{"formula": "α-cristobalite SiO2(101) with 4.9 Si-CH3 per nm²", "case": "etch step (*O)3Si(CH3) + HCl(g) → (*O)3SiCl + CH4(g) (HCl replacing CH3), A_cell = 1.63 nm²", "xc": "r2SCAN+rVV10", "remark": "not checked against measurements", "energy of adsorption before reaction (negative = favourable) [eV]": -0.33, "reaction energy from separated reactants to separated products [eV]": -1.10, "energy of the adsorbed products relative to the separated reactants [eV]": -1.19, "energy required to desorb the volatile reaction product [eV]": 0.08}
{"formula": "clean Ge(001)-2×1, with its top layer of Si", "case": "reaction SiHCl3(g) → SiHCl2* + Cl* (dissociative adsorption; the two halves go to facing atoms of two dimer rows) at whichever two nearby dimer atoms give the lowest path (bare Si and bare Si), 2.56 nm² cell", "xc": "r2SCAN+rVV10", "remark": "not checked against measurements", "ΔE_ads before reaction (negative if bound) [eV]": -0.48, "reaction energy relative to the separated reactants [eV]": -1.86, "E(product, best site found) − E(separated reactants) [eV]": -2.45}
{"formula": "Ge(110), with one H on each top Ge atom", "case": "etch step (*Ge)(*GeH)2GeH + H2(g) → (*Ge)(*GeH)GeH2 + *GeH2 (H2 breaking the Ge-Ge chain bond), 1.36 nm² cell", "xc": "HSE06-D3(BJ)//r2SCAN+rVV10 with a ωB97M-V cluster correction", "remark": "not checked against measurements", "energy of adsorption before reaction (negative = favourable) [eV]": -0.04, "reaction energy from separated reactants to product [eV]": 0.83}
{"formula": "otherwise H-terminated 4H-SiC(0001)", "case": "reaction SiCl2(g) + CH3* → CH2(SiHCl2)* (insertion in a surface bond) at a surface Si atom, next to an H-covered Si atom, in-plane cell area 0.98 nm²", "xc": "HSE06-D3(BJ)//r2SCAN+rVV10", "remark": "not checked against measurements", "ΔE_ads before reaction (negative if bound) [eV]": -0.56, "reaction energy relative to the separated reactants [eV]": -1.73}
{"formula": "Si(100)-(2×1), with one H on each dimer atom", "case": "etch step (*O)2(*SiH)SiF + HF(g) → (*O)2SiF2 + *SiH2 (HF breaking the Si-Si dimer bond; O inserted in two of its back bonds), 1.18 nm² cell", "xc": "RPBE//r2SCAN+rVV10", "remark": "not checked against measurements", "adsorption energy of the reactant in the initial state, negative when bound [eV]": -0.04, "reaction energy from the separated reactants to the product [eV]": -1.43}
{"formula": "β-Si3N4(0001) surface with 6.0 NH2/nm² and 6.0 NH/nm²", "case": "reaction N-H* + AlMe2(OiPr) → N-AlMe2* + iPrOH (first ligand exchange), A_cell = 1.50 nm²", "xc": "RPBE//r2SCAN+rVV10", "remark": "not checked against measurements", "pre-reaction adsorption energy (negative = energetically favorable) [eV]": -0.41, "reaction energy from separated reactants to separated products [eV]": 0.56, "reaction energy ΔE at the best site sampled, with reactants and products at infinite separation [eV]": 0.76, "ΔE (separated reactants → adsorbed products, before desorption) [eV]": 0.24, "ΔE for desorption of the volatile product [eV]": 0.32}
{"formula": "hydroxylated m-HfO2(001) (7.6 bridging OH nm⁻²)", "case": "etch step *Hf + *OH + HI(g) → *Hf-I + H2O(g) (HI turning OH into H2O), 1.06 nm² slab cell", "xc": "rev-vdW-DF2//r2SCAN+rVV10", "remark": "not checked against measurements", "adsorption energy of the reactant in the initial state, negative when bound [eV]": -0.38, "reaction energy from the separated reactants to the separated products [eV]": 0.24, "reaction energy before product desorption, relative to the separated reactants [eV]": -0.80, "desorption energy of the gaseous reaction product [eV]": 1.04}
{"formula": "OH-covered wurtzite ZnO(0001) with 5.6 bridging OH groups per nm²", "case": "reaction O-H* + MoO2Cl2 → O-MoO2Cl* + HCl (first ligand exchange), in-plane supercell area 1.08 nm²", "xc": "HSE06-D3(BJ)//r2SCAN+rVV10", "remark": "not checked against measurements; a more strongly bound state lies off this path; other bonds change too; the polar slab has an unscreened field", "ΔE_ads before reaction (negative if bound) [eV]": -3.39}